Computed values

Task: estimate the PBEsol result for Pd2Rh2SrBa4Ge4H5F (Imm2, no. 44).
Answer: shear modulus μ 28 GPa and E 72 GPa

In experiments on AgSbS2 (C2/c), the band gap is 1.7 eV (miargyrite).
Q: What does DD-RSH-CAM with spin-orbit coupling give for monoclinic silver antimony disulfide (C2/c, no. 15)?
A: The calculated E_gap is 2.09 eV.

Task: estimate the r2SCAN+rVV10 result for orthorhombic indium(II) sulfide.
Answer: mean refractive index change per unit pressure 89.83 10⁻³ per GPa, maximum stress-optic constant C 41.09 per TPa, max. AOFM for longitudinal acoustic waves 404.10 10⁻¹⁵ s³/kg and maximum n⁷p²/(ρv) for Brillouin scattering 5103.3 10⁻⁹ m² s/kg

Q: What does r2SCAN+rVV10 give for the (-111) facet of In6Cu3TlSiTe13 (P1, no. 1) (remark: may be polar)?
A: The surface energy γ is 0.43 J/m^2.

Q: What does PBEsol give for Cd4TlO4 (I4/m, no. 87)?
A: The ΔHf is -0.82 eV per atom.

Q: What does r2SCAN give for Zn2SiAs2Se (I-4m2, no. 119)?
A: The atomic volume is 21.9 Å3/atom.

Q: What does G0W0@r2SCAN give for KBa2SrTi2Ta2O12 (R-3m)?
A: The reduction in band dispersion at EF by G₀W₀ corrections to r²SCAN is 8 %, the width of the occupied bands in r²SCAN-based single-shot GW is 0.34 eV and the Z(EF) from r2SCAN-based G0W0 is 0.56.

Q: What does r2SCAN give for Sr4La5C18 (C2/c)?
A: The ΔHf is -0.21 eV per atom.

Q: What does r2SCAN+rVV10 give for CdTeO3 (Pbca)?
A: The bulk modulus is 44 GPa.

Task: estimate the r2SCAN result for Al2NdC2 (P-3m1, no. 164).
Answer: shear modulus μ 122 GPa and E 288 GPa

Q: What does r2SCAN give for Mo3LiN4 (P63/mmc, no. 194)?
A: The ΔHf is -0.68 eV per atom.

Task: estimate the r2SCAN+rVV10 result for TcVN4H4 (Pbcm, no. 57).
Answer: net spin moment 0.00 μB/atom